Simulation summary

- ZnCPN in #43: OFR2 (remark: doubtful: it includes the strain energy of another functional's geometry) mixing enthalpy with respect to I-42d ZnCN2 and I-42d ZnCP2 11.33 meV atom⁻¹